Computed values

Crystal & System & Method & Remark & Result \\
\hline
non-crystalline Al₂O₃ layer over a non-crystalline InGaZn₄O₇ underlayer & O atom (bonded to 4 Zn at 1.93 to 2.28 Å; 1.4 Å into the amorphous InGaZn4O7 from the interface) in a stack & r²SCAN ΔSCF on HSE06 geometries & atoms' shifts narrowly missed their lab check; one small model of the interface & core-level O 1s binding-energy shift (relative to the mean line inside the amorphous InGaZn4O7) -0.40 eV \\
BH* → B* + H* on Cl-precovered Mo(110) (8.9 Cl/nm²) & supercell area of 1.12 nm² & harmonic transition-state theory on RPBE//rev-vdW-DF2 & the barrier may be too high, as the path starts above the reactants' lowest state; the layer rearranges into a higher form than its reference, and a lower one may exist & log10 of the forward rate constant in s⁻¹ (200 °C) 2.5; log10 of the forward rate constant in s⁻¹ (300 °C) 4.3; log10 of the forward rate constant in s⁻¹ (400 °C) 5.6 \\
P42/nmc tetragonal Hf₀.₅Zr₀.₅O₂ containing 3.12% cerium on the metal sites & no applied stress, one SQS realization with cell contents Zr₁₆Hf₁₅CeO₆₄ & r²SCAN+rVV10 & - & volume per cation site 33.49 Å³ \\
wurtzite beryllia & point defect Ta_Be, chemical potentials referenced to the elemental phases & r²SCAN with HSE06 band edges & not converged with the cell's size; not checked against measurements & formation energy with Fermi level in mid gap 7.96 eV; most stable charge with Fermi level in mid gap 1 e \\